ScZr₉In₂ (P4/mmm), neutral Sc on the In site (Sc_In), supercell size: 24 atoms by AM05 → density of electronic states g(E) within roughly 0.4 eV on either side of the Fermi level 1.236 states/eV per atom
IrSn₃Pb (Aem2) by PET-MAD-S 1.6 (machine-learned potential) → Voigt–Reuss–Hill shear modulus 30.72 GPa, Hill-averaged Young's modulus 77.82 GPa, highest Gamma-point phonon wavenumber of the calculated cell 151.4 cm⁻¹, mixing enthalpy with respect to P4/nbm IrSn₄ and P4/nbm IrPb₄ 18.01 meV/atom, Poisson's ratio (Voigt–Reuss–Hill average) 0.267, polycrystalline longitudinal sound velocity 3.051 km s⁻¹
MgYAu₂ (P4/mmm), (110) face, 7.2 Å slab by r²SCAN → surface energy γ 0.9 J m-2
Ba₂TaS₂Se₂ (I4/mmm), (100) face, 11.9 Å slab by r2SCAN+rVV10 → density of electronic states g(E) within roughly 0.2 eV on either side of the Fermi level 0.416 states/eV per atom
WTi₂SiC₄ (Pm) by MN15-L → density of electronic states g(E) within roughly 0.4 eV on either side of the Fermi level 0.312 states/eV per atom
InAu2Sb (P-6m2) by r²SCAN → unit-cell parameter a 4.349 Å, cell parameter along the c axis 5.592 Å
infinite-layer SrCuO2 (P4/mmm) by DFT-LDA → density of electronic states g(E) within roughly 0.4 eV on either side of the Fermi level 0.238 states/eV per atom
Mn2Ga3 (P4/m), (110) surface, 8.5 Å film by r²SCAN → workfunction 4.1 eV
Sc₄Rh₂AuCu (R3̄m), (101̄0) face, 5.3 Å slab by r²SCAN → workfunction 3.4 eV
TaNb₂WS₈ (Imm2) by GFN1-xTB (tight binding) → density of electronic states g(E) within roughly 0.4 eV on either side of the Fermi level 0.705 states/eV per atom
NiAgCu2 (R3m), (11-20) surface, 5.3 Å film by HISS → theoretical band-gap energy 0.0 eV
Al2PAs (Pmn21), (100) surface, 3.9 Å film by PBEsol+D3(BJ) → conduction band minimum below the vacuum level 3.6 eV
IrPtGe (F4̄3m), neutral Pt self-interstitial (Ptᵢ), supercell size: 24 atoms by vdW-DF3-opt1 → density of electronic states g(E) within roughly 0.4 eV on either side of the Fermi level 0.347 states/eV per atom
Mg₂GaGe (P2₁/m), neutral Ga self-interstitial (Gaᵢ), vs. pure elements, 32 atoms/cell by r²SCAN → energy of formation 1.4 eV
YCo₂Si₂ (I4/mmm), (100) face, 11.5 Å slab by GGA-PBEsol → workfunction 4.3 eV
Ba2SrTaO6 (C2/m), (010) surface, 12.1 Å film by DFT-LDA (remark: doubtful: it includes the strain energy of another functional's geometry) → surface energy γ 1.0 J m-2